With GW (G0W0 from PBEsol), we obtain for CsCl-type TiRu an average DOS within approximately ±0.2 eV of the Fermi level of 0.191 states/eV per atom and an average band velocity magnitude at EF of 7.272 10⁵ m/s.